Q: What does DFT (PBEsol) give for delafossite CuAlO2 in R-3m (remark: doubtful: the cell is unstable against strain in DFT)?
A: The elastic tensor component C11 is 346.4 GPa, the elastic tensor component C12 is 108.4 GPa, the elastic tensor component C13 is 93.15 GPa, the elastic tensor component C33 is 275.4 GPa and the elastic tensor component C44 is -70.27 GPa.

Task: estimate the PET-OMat-S (machine-learned potential) result for GaIn2As2Sb in Cm, monoclinic ((100) biaxial strain, ε = +0.8%).
Answer: volume per atom 30.0 A^3/atom

Task: estimate the DFT (PBEsol) result for RbN2 in I4/mmm, tetragonal ((100) biaxial strain, ε = -0.75%).
Answer: c lattice constant 6.785 Å, ρ 3.025 g/cm^3, average nearest-neighbor distance ⟨d_NN⟩ 1.718 Å, shortest bond length from N to its first coordination sphere 1.174 Å, longest N–X distance (X = first-shell neighbor) 1.174 Å and strain along the (100) plane normal 0.877 %

Task: estimate the DFT (PBE) result for Cd3Ta in Pm-3m, cubic ((001) biaxial strain, ε = +0.5%).
Answer: density of electronic states g(E) within roughly 0.2 eV on either side of the Fermi level 0.395 states/eV per atom, mean Fermi speed 5.031 10⁵ m/s, strain energy 0.232 meV atom⁻¹ and average in-plane stress (σ_xx + σ_yy)/2 (tensile > 0) 0.610 GPa

Q: What does PBE+D3(BJ) give for an ultrathin sheet of Bi3SbS6?
A: The heat of formation is -0.42 eV per atom.

Q: What does DFT (PBE) give for In6P5As in C222 (-0.8% biaxial strain in the (001) plane) (remark: without LO-TO splitting)?
A: The highest Γ-point phonon frequency is 318 cm-1.

Q: What does DFT-LDA give for SnHf3O8 in P3m1?
A: The conduction-band effective mass is 1.07 m0.

Task: estimate the DFT (PBEsol) result for WS3 in Pm-3m, cubic.
Answer: density of electronic states g(E) within roughly 0.2 eV on either side of the Fermi level 0.637 states/eV per atom and mean Fermi speed 5.376 10⁵ m/s

Task: estimate the optB88-vdW result for Re2V2TaSc in Imm2, orthorhombic (shear strain of +1.12% between the [001] and [010] directions).
Answer: density of electronic states g(E) within roughly 0.2 eV on either side of the Fermi level 0.482 states/eV per atom, strain energy 0.513 meV atom⁻¹ and shear stress component 0.916 GPa

Task: estimate the DFT-LDA result for Mo4TiTe6Se4 in P3m1, trigonal (remark: doubtful: it includes the strain energy of another functional's geometry).
Answer: heat of formation -0.32 eV per atom

Q: What does SevenNet-l3i5+D3(BJ) (machine-learned potential) give for ZrCl4 in P2/c?
A: The heat of formation is -1.90 eV per atom.
As measured, it has a formation enthalpy of -982 kJ/mol (298 K).

Q: What does revPBE give for ZrOS in P213, cubic?
A: The directionally averaged hole effective mass (harmonic mean) is 0.649 m0.